Crystal	Symmetry	Case	Method	Result
monoclinic ClCsO₃U	P2₁/m	-	HSE06	electronic permittivity 3.03; refractive index 1.74; birefringence 0.178; reflectance below the gap 0.073; electronic polarisability 13.4 Å³ per formula unit
monoclinic Cu₂HgSeSiTe₃	Cm	evaluated at temperature T = 300 K	r²SCAN+rVV10	frequency below which heat is carried (50%) 22 cm-1; frequency below which heat is carried (90%) 77 cm-1